Calculated properties

According to r2SCAN+rVV10, initially bare TiN(100), after adsorbing 8.4 H per nm² (0.71 nm² cell) (remark: a rebuilt layer, which a real surface needn't reach) has a mean net Bader charge before modification, lifted surface N atoms bonded to 3 added H atoms of -1.78 e, a final mean Bader charge on lifted surface N with 3 bonds to added H of -1.21 e, an initial mean length of the N–Ti back bonds that survive modification, for surface N that ends up lifted and bonded to 3 added H of 2.115 Å and a final mean length of the N–Ti back bonds that survive modification, for surface N lifted and bonded to 3 added H of 2.208 Å.
According to r2SCAN+rVV10, the clean (100) surface of cubic TaN after uptake of 20.8 F atoms/nm² (0.77 nm² surface cell) (remark: a rebuilt layer, which a real surface needn't reach; r2SCAN+rVV10's magnetism here may be an artefact; the slab may be too thin; the starting surface has a lower form) has a mean net Bader charge before modification, lifted surface Ta atoms bonded to 1 added F atoms of 1.65 e, a final mean Bader charge on lifted surface Ta with 1 bonds to added F of 2.22 e, an initial mean length of the Ta–N back bonds that survive modification, for surface Ta that ends up lifted and bonded to 1 added F of 2.232 Å and a final mean length of the Ta–N back bonds that survive modification, for surface Ta lifted and bonded to 1 added F of 2.201 Å.
At the r2SCAN+rVV10 level, F adsorbed on clean AlN(10-10), coverage 4.3 nm⁻² (0.93 nm² surface cell) (remark: a rebuilt layer, which a real surface needn't reach) shows a mean net atomic charge (Bader) before modification, surface Al that gains 1 added F neighbours of 2.48 e, a mean net atomic charge (Bader) after modification, surface Al with 1 added F neighbours of 2.53 e, an average backbond length to N before the modification for surface Al bound to 1 of the added F (intact backbonds only) of 1.873 Å and a ⟨d(Al–N)⟩ of the intact back bonds after modification for surface Al bonded to 1 of the added F atoms of 1.872 Å.